Relaxed structures from a DFT study of C on Ga's site at the Ga core of the Frank partial of vacancy type in GaAs (F-43m)

They can include metastable forms and reference structures, such as a clean host or a free molecule. Learned potentials proposed many of the starting structures, and made any amorphous part.

The defect in the dipole's cell (As308CGa307, charge +1), relaxed in r2SCAN:
616
Lattice="21.3215 -21.2769 -1.8854 20.0624 21.2769 1.9412 0 0 16.0337" pbc="T T T"
Ga 26.289 -11.038 0.034
As 26.289 -8.583 0.041
Ga 28.532 -7.606 0.01
Ga 7.868 -6.661 0.049
As 28.514 -5.206 0.023
Ga 23.984 -4.553 0.047
As 7.916 -4.189 0.038
Ga 30.546 -3.842 0.013
Ga 10.277 -3.633 -0.024
Ga 3.362 -2.968 0.035
As 24.019 -2.123 0.02
Ga 26.28 -1.281 0.029
As 3.509 -0.482 0.048
As 19.121 -18.351 0.095
Ga 21.506 -17.586 0.098
As 21.591 -15.124 0.079
Ga 23.946 -14.341 0.066
Ga 16.942 -14.129 0.084
As 23.972 -11.879 0.057
As 16.995 -11.661 0.078
Ga 19.341 -10.968 0.073
Ga 12.43 -10.428 0.083
As 19.368 -8.518 0.072
As 12.441 -7.971 0.096
Ga 21.689 -7.77 0.061
Ga 14.808 -7.407 0.067
As 33.048 -7.39 0.06
Ga 35.278 -6.25 0.054
As 21.687 -5.328 0.062
As 14.835 -4.973 0.07
Ga 17.178 -4.337 0.078
As 35.293 -3.734 0.051
Ga 37.654 -2.858 0.058
As 17.221 -1.917 0.107
Ga 29.454 -1.703 0.124
Ga 19.532 -1.179 0.091
Ga 12.696 -0.601 0.106
As 37.733 -0.365 0.052
Ga 14.948 2.121 0.227
As 12.594 1.734 0.88
Ga 9.47 7.589 1.801
As 27.637 -1.953 1.927
As 7.364 6.191 1.948
As 14.088 7.674 1.924
As 9.53 10.055 1.893
Ga 11.671 11.382 1.929
Ga 27.464 -14.279 2.043
As 27.479 -11.77 2.049
Ga 29.682 -10.584 2.031
As 29.761 -8.107 2.044
Ga 25.146 -7.767 2.048
As 25.139 -5.323 2.046
Ga 27.381 -4.36 1.999
As 4.511 -3.852 2.037
Ga 6.899 -3.18 2.04
Ga 34.067 -2.931 2.043
As 7.179 -0.664 2.03
As 34.122 -0.331 2.046
Ga 4.823 0.31 2.027
Ga 31.887 0.843 2.033
Ga 25.308 1.924 2.021
As 4.976 2.814 2.017
As 32.149 3.368 2.048
Ga 7.379 3.607 2.025
Ga 34.531 3.983 2.033
As 25.308 4.331 2.027
Ga 27.663 4.86 2.033
Ga 20.825 5.293 2.035
As 34.646 6.476 2.017
As 27.735 7.304 2.014
As 20.847 7.731 2
Ga 30.107 7.836 2.003
Ga 23.164 8.461 2.003
Ga 16.34 8.589 1.968
As 30.124 10.294 2.001
As 23.192 10.905 1.988
As 16.308 11.03 1.952
Ga 25.535 11.575 1.993
Ga 18.618 11.861 1.968
As 25.568 14.026 1.983
As 18.643 14.316 1.957
Ga 20.985 15.094 1.97
As 21.054 17.554 1.962
As 22.692 -18.412 2.108
Ga 17.958 -17.498 2.099
As 25.127 -15.145 2.074
As 18.072 -15.021 2.087
Ga 20.433 -14.284 2.084
As 20.483 -11.822 2.076
As 13.546 -11.361 2.076
Ga 22.818 -11.049 2.064
Ga 15.897 -10.734 2.08
As 22.839 -8.594 2.062
As 15.916 -8.283 2.082
As 8.959 -7.591 2.06
Ga 18.262 -7.635 2.076
Ga 11.307 -6.983 2.071
Ga 31.862 -6.682 2.07
As 18.28 -5.198 2.081
As 11.32 -4.498 2.077
Ga 20.593 -4.464 2.068
Ga 13.727 -4.125 2.077
As 31.835 -4.136 2.076
As 20.674 -2.029 2.077
As 13.695 -1.728 2.088
Ga 22.985 -1.267 2.065
Ga 16.069 -1.077 2.099
Ga 38.972 0.448 2.056
As 22.992 1.161 2.052
As 16.25 1.317 2.105
Ga 18.52 2.088 2.076
As 18.535 4.518 2.053
Ga 13.986 5.276 2.13
As 11.565 4.754 2.544
As 12.739 1.496 3.395
As 10.849 6.895 3.671
Ga 12.894 8.293 3.909
As 12.895 10.731 3.922
As 15.154 14.256 3.946
Ga 28.554 -7.419 4.029
As 33.084 -7.445 4.027
As 28.559 -4.968 4.049
Ga 23.999 -4.535 4.045
As 35.296 -3.728 4.049
Ga 3.363 -2.972 4.033
As 24.146 -2.109 4.05
Ga 26.459 -1.276 4.013
As 3.514 -0.486 4.006
Ga 1.179 0.391 4.001
As 26.417 1.105 4.034
Ga 15.033 2.12 4.038
As 35.641 3.035 4.037
Ga 3.759 3.651 4.003
As 28.777 3.97 4.033
As 21.916 4.435 4.045
Ga 31.139 4.462 4.022
Ga 24.226 5.163 4.045
As 31.213 6.913 4.012
Ga 33.581 7.455 4.021
As 24.278 7.594 4.006
As 17.438 7.78 3.992
Ga 26.622 8.232 3.991
Ga 19.737 8.579 4.003
As 26.648 10.671 3.992
As 19.751 11.027 3.98
Ga 29.019 11.223 4.004
Ga 15.14 11.782 3.957
Ga 22.08 11.783 3.988
As 22.125 14.24 3.977
Ga 24.48 14.95 3.987
Ga 17.476 15.126 3.959
As 17.517 17.593 3.951
Ga 19.885 18.392 3.961
As 19.986 20.868 3.954
As 19.126 -18.348 4.108
Ga 21.512 -17.583 4.113
As 21.596 -15.117 4.091
Ga 23.953 -14.329 4.081
Ga 16.961 -14.109 4.089
As 23.981 -11.858 4.07
As 17.007 -11.647 4.082
Ga 19.352 -10.955 4.079
Ga 26.296 -10.992 4.05
Ga 12.436 -10.417 4.065
As 19.378 -8.506 4.077
As 26.326 -8.513 4.054
As 12.445 -7.96 4.051
Ga 21.7 -7.76 4.066
Ga 14.808 -7.386 4.092
Ga 7.86 -6.657 4.064
Ga 35.29 -6.249 4.063
As 21.703 -5.316 4.067
As 14.831 -4.947 4.103
Ga 17.18 -4.332 4.087
As 7.901 -4.182 4.069
Ga 30.576 -3.459 4.089
Ga 37.655 -2.855 4.065
As 17.239 -1.912 4.081
Ga 19.555 -1.177 4.072
Ga 12.7 -0.792 4.144
As 37.739 -0.361 4.06
Ga 35.396 0.508 4.055
As 19.564 1.254 4.103
Ga 21.87 2 4.058
As 8.555 2.609 4.053
As 15.163 4.517 4.093
Ga 17.429 5.347 4.054
Ga 10.267 -3.657 4.183
Ga 8.249 0.103 4.155
As 30.692 0.156 4.166
Ga 11.024 3.093 4.256
C 30.385 -1.578 4.795
As 10.349 -1.237 4.822
Ga 28.619 1.686 4.888
Ga 9.556 7.342 5.793
As 9.595 9.899 5.84
As 7.352 6.152 5.908
As 13.991 7.545 5.946
Ga 11.682 11.326 5.92
As 27.491 -11.788 6.041
Ga 29.704 -10.631 5.955
As 29.76 -8.143 6.005
Ga 31.894 -6.795 6.025
As 31.923 -4.286 6.012
As 4.475 -3.867 6.047
Ga 4.673 0.331 6.036
Ga 25.251 1.869 6.048
As 4.959 2.817 6.006
As 32.196 3.474 6.024
Ga 7.379 3.599 6.025
Ga 34.577 4.029 6.038
As 25.352 4.3 6.028
Ga 27.695 4.966 6.006
Ga 20.809 5.28 6.047
As 34.668 6.509 6.032
As 27.726 7.378 6.003
As 20.859 7.722 6.003
Ga 30.111 7.849 6.016
Ga 16.253 8.523 5.987
Ga 23.174 8.46 6.005
As 30.132 10.304 6.01
As 23.193 10.902 5.993
As 16.286 10.984 5.968
Ga 25.539 11.557 5.999
Ga 18.598 11.84 5.98
As 25.566 14.013 5.994
As 18.634 14.301 5.968
Ga 20.977 15.086 5.977
As 21.053 17.549 5.967
As 22.704 -18.411 6.121
Ga 17.955 -17.496 6.11
As 25.145 -15.146 6.081
As 18.07 -15.018 6.096
Ga 20.429 -14.284 6.093
Ga 27.497 -14.301 6.052
As 20.479 -11.822 6.084
As 13.538 -11.335 6.084
Ga 22.812 -11.051 6.074
Ga 15.899 -10.744 6.086
As 22.83 -8.596 6.071
As 15.92 -8.298 6.084
Ga 25.134 -7.776 6.056
As 8.973 -7.598 6.066
Ga 18.264 -7.637 6.083
Ga 11.357 -7.111 6.083
As 25.1 -5.334 6.062
As 18.283 -5.201 6.087
As 11.407 -4.682 6.09
Ga 20.597 -4.468 6.074
Ga 27.339 -4.41 6.069
Ga 13.74 -4.02 6.108
Ga 6.839 -3.182 6.07
Ga 34.093 -2.953 6.065
As 20.673 -2.036 6.078
As 27.505 -1.998 6.13
Ga 23 -1.285 6.061
Ga 16.195 -1.034 6.096
As 6.928 -0.648 6.09
As 34.169 -0.325 6.066
Ga 38.988 0.448 6.065
Ga 32.032 0.996 6.13
As 22.962 1.144 6.057
As 16.051 1.371 6.142
Ga 18.387 2.103 6.087
As 18.506 4.53 6.077
Ga 13.892 5.092 6.08
As 13.848 -1.574 6.15
As 12.105 3.447 6.389
Ga 29.921 -1.687 6.741
As 10.379 -1.202 7.35
Ga 28.668 1.715 7.384
As 10.705 6.877 7.848
Ga 12.823 8.223 7.943
As 12.869 10.694 7.939
Ga 28.536 -7.558 8.032
Ga 30.525 -3.767 7.985
Ga 10.277 -3.634 7.991
Ga 8.336 0.198 7.97
As 30.589 0.349 7.995
Ga 1.177 0.392 8.042
As 35.64 3.035 8.046
Ga 3.779 3.651 8.011
As 28.764 4.055 8.011
As 21.926 4.432 8.043
Ga 31.144 4.464 8.031
Ga 24.235 5.161 8.017
As 31.216 6.919 8.026
Ga 33.579 7.475 8.032
As 24.276 7.593 8.012
As 17.447 7.779 7.987
Ga 26.623 8.222 8.022
Ga 19.745 8.576 7.996
As 26.646 10.662 8.008
As 19.753 11.023 7.985
Ga 29.014 11.22 8.013
Ga 15.116 11.767 7.963
Ga 22.08 11.778 7.993
As 15.148 14.249 7.957
As 22.117 14.233 7.984
Ga 24.467 14.939 7.991
Ga 17.474 15.125 7.969
As 17.518 17.595 7.96
Ga 19.892 18.394 7.97
As 20.016 20.872 7.962
As 19.122 -18.349 8.116
Ga 21.507 -17.584 8.118
As 21.593 -15.122 8.096
Ga 23.949 -14.338 8.084
Ga 16.947 -14.121 8.1
As 23.975 -11.874 8.073
As 16.999 -11.655 8.093
Ga 19.345 -10.962 8.089
Ga 26.292 -11.027 8.052
Ga 12.432 -10.425 8.101
As 26.296 -8.566 8.055
As 19.373 -8.511 8.087
As 12.443 -7.968 8.112
Ga 21.695 -7.764 8.078
Ga 14.811 -7.404 8.083
As 33.066 -7.414 8.055
Ga 7.868 -6.662 8.065
Ga 35.286 -6.247 8.073
As 21.695 -5.318 8.082
As 28.495 -5.138 8.067
As 14.839 -4.971 8.086
Ga 23.993 -4.538 8.079
Ga 17.184 -4.335 8.091
As 7.915 -4.19 8.054
As 35.302 -3.728 8.076
Ga 3.363 -2.969 8.053
Ga 37.662 -2.856 8.08
As 24.09 -2.107 8.104
As 17.236 -1.915 8.112
Ga 19.553 -1.182 8.086
Ga 12.694 -0.6 8.118
As 3.509 -0.482 8.066
As 37.749 -0.362 8.074
Ga 35.41 0.507 8.062
As 26.409 1.129 8.069
As 19.569 1.249 8.058
Ga 21.872 1.998 8.06
As 8.589 2.819 8.052
As 15.105 4.529 8.124
Ga 17.385 5.348 8.085
Ga 26.375 -1.25 8.152
Ga 14.946 2.123 8.239
Ga 10.726 4.363 8.168
As 12.592 1.735 8.892
Ga 9.469 7.588 9.803
As 14.089 7.673 9.947
As 9.528 10.054 9.889
Ga 11.677 11.358 9.938
Ga 29.682 -10.61 10.033
Ga 31.847 -6.732 10.044
As 31.826 -4.159 10.01
As 7.18 -0.664 10.047
Ga 4.823 0.31 10.044
Ga 31.896 0.902 10.029
As 4.976 2.814 10.033
As 32.155 3.409 10.031
Ga 7.379 3.607 10.039
Ga 34.54 3.999 10.044
As 25.305 4.342 10.049
Ga 27.659 4.878 10.033
Ga 20.827 5.292 10.044
As 7.364 6.191 9.959
As 34.651 6.489 10.035
As 27.735 7.318 10.019
As 20.848 7.731 10.012
Ga 30.109 7.838 10.033
Ga 23.166 8.461 10.012
Ga 16.341 8.588 9.985
As 30.126 10.296 10.022
As 23.193 10.904 10
As 16.311 11.029 9.971
Ga 25.536 11.572 10.003
Ga 18.62 11.861 9.985
As 25.568 14.024 9.996
As 18.645 14.315 9.977
Ga 20.986 15.093 9.987
As 21.055 17.553 9.98
As 22.691 -18.415 10.126
Ga 17.947 -17.502 10.117
As 25.125 -15.15 10.09
As 18.066 -15.026 10.104
Ga 20.427 -14.29 10.101
Ga 27.464 -14.287 10.057
As 20.477 -11.828 10.092
As 27.475 -11.782 10.063
As 13.543 -11.363 10.093
Ga 22.812 -11.058 10.08
Ga 15.896 -10.738 10.097
As 22.83 -8.603 10.08
As 15.914 -8.286 10.098
As 29.746 -8.14 10.051
Ga 25.136 -7.783 10.066
As 8.96 -7.591 10.078
Ga 18.261 -7.638 10.092
Ga 11.309 -6.983 10.087
As 25.119 -5.338 10.079
As 18.278 -5.2 10.098
As 11.32 -4.497 10.093
Ga 20.592 -4.466 10.088
Ga 27.362 -4.391 10.092
Ga 13.727 -4.124 10.091
As 4.512 -3.853 10.054
Ga 6.899 -3.181 10.056
Ga 34.064 -2.918 10.059
As 20.651 -2.03 10.093
As 13.693 -1.727 10.098
Ga 22.952 -1.261 10.088
Ga 16.068 -1.076 10.101
As 34.113 -0.317 10.057
Ga 38.977 0.449 10.078
As 22.985 1.166 10.074
As 16.248 1.317 10.115
Ga 25.299 1.936 10.079
Ga 18.518 2.088 10.082
As 18.535 4.518 10.065
Ga 13.988 5.276 10.149
As 27.62 -1.984 10.169
As 11.564 4.758 10.561
As 12.739 1.499 11.409
As 10.845 6.901 11.682
Ga 12.892 8.297 11.929
As 12.89 10.736 11.945
As 33.058 -7.415 12.044
Ga 29.436 -1.696 11.967
As 3.515 -0.488 12.023
Ga 1.18 0.388 12.019
As 30.55 0.445 12.048
Ga 3.758 3.648 12.019
As 31.213 6.891 12.035
Ga 33.575 7.451 12.042
As 24.274 7.608 12.021
As 17.44 7.778 12.009
Ga 26.62 8.241 12.004
Ga 19.74 8.577 12.019
As 26.649 10.678 12.005
As 19.753 11.025 11.997
Ga 29.021 11.223 12.024
Ga 15.139 11.781 11.974
Ga 22.082 11.781 12.003
As 22.127 14.238 11.993
As 15.154 14.255 11.965
Ga 24.481 14.947 12.003
Ga 17.477 15.124 11.978
As 17.519 17.592 11.972
Ga 19.887 18.391 11.981
As 19.989 20.868 11.973
As 19.117 -18.354 12.124
Ga 21.503 -17.592 12.13
As 21.586 -15.129 12.108
Ga 23.941 -14.349 12.099
Ga 16.945 -14.127 12.106
As 23.961 -11.885 12.088
As 16.996 -11.662 12.099
Ga 19.342 -10.968 12.097
Ga 26.274 -11.045 12.071
Ga 12.436 -10.42 12.083
As 26.274 -8.587 12.073
As 19.367 -8.519 12.095
As 12.443 -7.962 12.069
Ga 21.689 -7.775 12.087
Ga 28.505 -7.588 12.059
Ga 14.807 -7.39 12.108
Ga 7.861 -6.655 12.081
Ga 35.279 -6.25 12.074
As 21.684 -5.333 12.091
As 28.487 -5.196 12.074
As 14.825 -4.95 12.119
Ga 23.979 -4.559 12.085
Ga 17.175 -4.336 12.103
As 7.902 -4.18 12.086
Ga 30.538 -3.867 12.066
As 35.284 -3.731 12.061
Ga 3.365 -2.973 12.051
Ga 37.649 -2.856 12.08
As 24.011 -2.129 12.11
As 17.213 -1.915 12.091
Ga 26.276 -1.298 12.086
Ga 19.52 -1.172 12.08
As 37.729 -0.362 12.076
Ga 35.383 0.506 12.064
As 26.379 1.098 12.083
As 19.549 1.258 12.115
Ga 21.85 2.011 12.073
Ga 15.034 2.119 12.052
As 8.556 2.609 12.069
As 35.626 3.032 12.054
As 28.737 4.061 12.06
As 21.911 4.444 12.058
Ga 31.125 4.425 12.052
As 15.165 4.515 12.111
Ga 24.22 5.18 12.064
Ga 17.432 5.345 12.069
Ga 10.268 -3.656 12.2
Ga 12.702 -0.789 12.159
Ga 8.251 0.104 12.171
Ga 11.025 3.098 12.274
As 10.351 -1.236 12.839
Ga 28.608 1.761 12.816
Ga 9.556 7.338 13.809
As 7.351 6.148 13.924
As 9.598 9.893 13.851
Ga 11.672 11.345 13.938
Ga 29.717 -10.665 13.983
As 29.773 -8.189 14.029
As 4.959 2.814 14.023
Ga 7.38 3.597 14.041
As 25.335 4.325 14.048
Ga 27.671 5.017 14.04
As 34.65 6.483 14.049
As 27.717 7.418 14.03
As 13.989 7.548 13.966
As 20.86 7.724 14.022
Ga 30.115 7.836 14.039
Ga 16.253 8.521 14.003
Ga 23.173 8.466 14.025
As 30.134 10.297 14.03
As 23.193 10.906 14.011
As 16.284 10.982 13.985
Ga 25.541 11.557 14.018
Ga 18.598 11.837 13.997
As 25.568 14.013 14.012
As 18.634 14.298 13.986
Ga 20.978 15.084 13.994
As 21.054 17.547 13.985
As 22.702 -18.414 14.137
Ga 17.945 -17.502 14.125
As 25.143 -15.153 14.099
As 18.063 -15.025 14.113
Ga 20.423 -14.289 14.11
Ga 27.498 -14.312 14.072
As 20.475 -11.826 14.102
As 27.492 -11.805 14.061
As 13.532 -11.347 14.101
Ga 22.81 -11.053 14.092
Ga 15.893 -10.754 14.104
As 22.832 -8.596 14.091
As 15.913 -8.307 14.102
Ga 25.139 -7.768 14.077
As 8.973 -7.598 14.082
Ga 18.256 -7.647 14.101
Ga 11.357 -7.112 14.1
Ga 31.877 -6.768 14.059
As 25.137 -5.32 14.083
As 18.268 -5.211 14.105
As 11.406 -4.682 14.108
Ga 20.58 -4.476 14.094
Ga 27.392 -4.373 14.073
As 31.886 -4.235 14.055
Ga 13.739 -4.022 14.126
As 4.476 -3.867 14.064
Ga 6.84 -3.18 14.088
Ga 34.089 -2.944 14.072
As 20.591 -2.041 14.097
As 27.717 -1.948 14.061
Ga 22.883 -1.266 14.085
Ga 16.19 -1.035 14.118
As 6.929 -0.647 14.107
As 34.146 -0.347 14.071
Ga 4.674 0.33 14.053
Ga 38.98 0.443 14.081
Ga 31.939 0.83 14.057
As 22.925 1.159 14.075
Ga 25.209 1.898 14.057
Ga 18.382 2.104 14.107
As 32.157 3.37 14.051
Ga 34.528 3.995 14.057
As 18.506 4.531 14.095
Ga 13.892 5.094 14.098
Ga 20.809 5.283 14.067
As 13.844 -1.575 14.169
As 16.047 1.37 14.16
As 12.105 3.45 14.408
Ga 28.603 1.775 15.295
As 10.38 -1.201 15.368
As 10.701 6.885 15.87
Ga 8.336 0.2 15.988
As 26.379 1.11 16.034
Ga 3.777 3.647 16.028
As 28.734 4.075 16.027
Ga 24.229 5.172 16.039
As 31.214 6.881 16.045
Ga 33.57 7.461 16.048
As 24.273 7.602 16.036
As 17.448 7.778 16.005
Ga 12.817 8.236 15.959
Ga 19.745 8.575 16.015
As 12.857 10.709 15.96
As 26.645 10.669 16.034
As 19.754 11.022 16.003
Ga 29.015 11.221 16.029
Ga 15.111 11.768 15.977
Ga 22.08 11.778 16.013
As 15.141 14.25 15.97
As 22.118 14.232 16.003
Ga 24.468 14.938 16.009
Ga 17.468 15.123 15.984
As 17.513 17.593 15.974
Ga 19.889 18.393 15.985
As 20.011 20.87 15.978
Ga 1.175 0.389 16.057
As 30.535 0.449 16.055
Ga 35.388 0.504 16.076
As 19.559 1.251 16.083
Ga 21.859 2.005 16.085
As 8.589 2.821 16.07
As 35.626 3.028 16.061
As 21.921 4.438 16.067
Ga 31.128 4.41 16.055
As 15.107 4.528 16.141
Ga 17.387 5.348 16.105
Ga 26.619 8.23 16.057
Ga 10.726 4.369 16.185
